HSE06 hybrid DFT predicts that the strontium cadmium germanide SrCd₂Ge₂ (I4/mmm) has a density of states N(E) averaged over approximately E_F ± 0.4 eV of 0.294 states/eV per atom.

DFT (PBEsol) gives Ba2Ir3AgSn4 (P-4m2) a density of states N(E) averaged over approximately E_F ± 0.4 eV of 0.684 states/eV per atom.

MS1 gives Er substituting for La in LaCuO3 (R-3c) (1 in 8) a density of states N(E) averaged over approximately E_F ± 0.4 eV of 0.197 states/eV per atom, a spin polarisation near the Fermi level of 9.65 %, a total spin moment per cell of 5.029 μB and a maximum local spin moment of 2.884 μB.

DFT (PBEsol) gives a neutral Sr vacancy in Sr2CaAg2Al7 (C2/m) (36-atom cell) a density of states N(E) averaged over approximately E_F ± 0.4 eV of 0.428 states/eV per atom.

HSE12 predicts that the vanadium rhodium antimonide VRhSb (F-43m) has a density of states N(E) averaged over approximately E_F ± 0.4 eV of 0.491 states/eV per atom, a spin polarisation near the Fermi level of 14.51 % and a maximum local spin moment of 1.933 μB.

OFR2 predicts that a neutral Bi vacancy in HfZrBi intermetallic (I4mm) (27-atom cell) has a density of states N(E) averaged over approximately E_F ± 0.4 eV of 0.853 states/eV per atom.

DFT (PBEsol) predicts that O replacing N (site 3 of 8) in hafnium zirconium tantalum nitride Hf₃Zr₄TaN₈ (P3m1) (4.17% O) has a density of states N(E) averaged over approximately E_F ± 0.4 eV of 0.280 states/eV per atom.

r2SCAN meta-GGA predicts that Cu replacing Ni (site 2 of 5) in MnFe₅CoNi₅ intermetallic (P4mm) (20% Cu) (remark: doubtful: it relaxed to a cell whose proportions differ from the given one's by over 8%) has a density of states N(E) averaged over approximately E_F ± 0.4 eV of 0.655 states/eV per atom, a spin polarisation near the Fermi level of -55.79 %, a total spin moment per cell of 22.98 μB and a maximum local spin moment of 3.527 μB.

r2SCAN meta-GGA gives a neutral Bi-on-Sn antisite in Hf4SnC2Bi (P-6m2) (32-atom cell) a density of states N(E) averaged over approximately E_F ± 0.4 eV of 0.392 states/eV per atom.

DFT (PBEsol) predicts that HfRh₆SiP₃ (P-6) has a density of states N(E) averaged over approximately E_F ± 0.4 eV of 0.453 states/eV per atom.

HSE06 hybrid DFT predicts that Cu substituting for Ag (next to 8 Ag and 4 Au) in AuAg2 (Fddd) (1 in 16) has a density of states N(E) averaged over approximately E_F ± 0.4 eV of 0.241 states/eV per atom.

AM05 gives Sn substituting for Al (site 2 of 4) in Mo3Al8 (C2/m) (1 in 24) a density of states N(E) averaged over approximately E_F ± 0.4 eV of 0.233 states/eV per atom.

r2SCAN meta-GGA predicts that Ir replacing Co in indium cobalt antimonide InCoSb (F-43m) (1 in 8) has a density of states N(E) averaged over approximately E_F ± 0.4 eV of 0.653 states/eV per atom.

DFT (PBEsol) predicts that the gold copper germanide Au₁₄CuGe (Amm2) has a density of states N(E) averaged over approximately E_F ± 0.4 eV of 0.324 states/eV per atom.

WC predicts that Al replacing Si (site 2 of 3) in strontium silicide SrSi₆ (Cmcm) (1 in 36) has a density of states N(E) averaged over approximately E_F ± 0.4 eV of 0.292 states/eV per atom.

r2SCAN meta-GGA predicts that a neutral Cu vacancy (site 1 of 3) in ScCu9In2 (C2/m) (36-atom cell) has a density of states N(E) averaged over approximately E_F ± 0.4 eV of 0.467 states/eV per atom.

MS-PBEl predicts that Ta₂AlC MAX phase (P6₃/mmc) has a density of states N(E) averaged over approximately E_F ± 0.4 eV of 0.304 states/eV per atom.

BEEF-vdW gives AgCu2 (Fd-3m) a density of states N(E) averaged over approximately E_F ± 0.4 eV of 0.306 states/eV per atom.

r2SCAN meta-GGA gives Mo replacing Zr (next to 6 Au and 4 Pt) in Zr₂PtAu₃ intermetallic (P4mm) (1 in 8) a density of states N(E) averaged over approximately E_F ± 0.4 eV of 0.415 states/eV per atom, a spin polarisation near the Fermi level of 18.44 % and a maximum local spin moment of 1.178 μB.

GAM predicts that Ge substituting for Al (site 2 of 2) in Sc12InAl3 (P4/mmm) (1 in 6) has a density of states N(E) averaged over approximately E_F ± 0.4 eV of 1.372 states/eV per atom.

r2SCAN meta-GGA predicts that Pd replacing Ni (next to 3 Cr and 9 Ni) in CrNi₅ intermetallic (P-62m) (1 in 30) has a density of states N(E) averaged over approximately E_F ± 0.4 eV of 1.199 states/eV per atom, a spin polarisation near the Fermi level of -21.14 %, a total spin moment per cell of 33.55 μB and a maximum local spin moment of 2.509 μB.

r2SCAN meta-GGA gives Au replacing Ni in Pt₇Ni₂ intermetallic (P-31m) (1 in 6) a density of states N(E) averaged over approximately E_F ± 0.4 eV of 0.942 states/eV per atom, a spin polarisation near the Fermi level of -25.42 %, a total spin moment per cell of 11.49 μB and a maximum local spin moment of 1.257 μB.

HSE06 hybrid DFT predicts that a neutral La vacancy (next to 2 O) in lanthanum indium oxide La₄In₂O (I4/mmm) (35-atom cell) has a density of states N(E) averaged over approximately E_F ± 0.4 eV of 0.570 states/eV per atom.

r2SCAN meta-GGA gives Y₂C₂Se (P-1) a density of states N(E) averaged over approximately E_F ± 0.4 eV of 0.283 states/eV per atom.

AM05 predicts that neutral O in an interstitial position in La₄GeP₂Se (P2/m) (32-atom cell) has a density of states N(E) averaged over approximately E_F ± 0.4 eV of 0.330 states/eV per atom.

HSE06 hybrid DFT predicts that Ba2SrIn (P4mm) has a density of states N(E) averaged over approximately E_F ± 0.4 eV of 0.985 states/eV per atom.

DFT (PBEsol) predicts that MgLaCu intermetallic (P-62m) has a density of states N(E) averaged over approximately E_F ± 0.4 eV of 0.908 states/eV per atom.

r2SCAN meta-GGA predicts that Hg replacing In (site 1 of 3) in La₂RhIn₈ intermetallic (Cmmm) (1 in 24) has a density of states N(E) averaged over approximately E_F ± 0.4 eV of 0.394 states/eV per atom.

AM05 predicts that a neutral Cu-on-Pd antisite (site 1 of 7) in Pd₁₄CuBi intermetallic (Amm2) (32-atom cell) has a density of states N(E) averaged over approximately E_F ± 0.4 eV of 1.311 states/eV per atom.

DFT (PBEsol) predicts that RuCu₆Ni₂ intermetallic (Immm) has a density of states N(E) averaged over approximately E_F ± 0.4 eV of 0.986 states/eV per atom, a spin polarisation near the Fermi level of -18.58 %, a G_Hill of 64.97 GPa, an aggregate Young's modulus Y (VRH) of 175.1 GPa, a largest normal-mode wavenumber at the simulation cell's Brillouin-zone center of 248.3 cm-1 and a maximum local spin moment of 0.712 μB.

MS0 predicts that P substituting for N in Ti3AuN (Cmcm) (1 in 6) has a density of states N(E) averaged over approximately E_F ± 0.4 eV of 0.689 states/eV per atom.

vdW-DF2 predicts that Sr₂Ag₃ZnAl₄ intermetallic (C222) has a density of states N(E) averaged over approximately E_F ± 0.4 eV of 0.480 states/eV per atom.